Simulation summary

With r2SCAN meta-GGA, we obtain for FePTe (No. 14) an elastic constant (C11) of 273 GPa, an elastic constant (C12) of 44.6 GPa, an elastic constant (C13) of 57.0 GPa, an elastic constant (C22) of 326 GPa, an elastic constant (C23) of 46.1 GPa and an elastic constant (C33) of 286 GPa.
With r2SCAN+U, we obtain for CuMn₂(PO₄)₂ (No. 2) a field gradient Vzz (Cu) of -7.58 ×10²¹ V/m², a field gradient's asymmetry (Cu) of 0.05, a quadrupole coupling size (Cu) of 40.3 MHz, a highest NQR line (Cu) of 20.2 MHz, a field gradient Vzz (Mn) of 3.46 ×10²¹ V/m² and a field gradient's asymmetry (Mn) of 0.46.
With r2SCAN meta-GGA, we obtain for the 193Ir Mössbauer spectrum of Li₅IrO₆ (No. 12) an isomer shift against Ir metal (Ir) of 1.65 mm/s.
Calculations on Rb₂PdSe₁₆ (No. 117) with r2SCAN+rVV10 yield an energy above hull of 0.0 meV/atom, a cohesive energy of 2.91 eV/atom and a density of 4.63 g/cm³.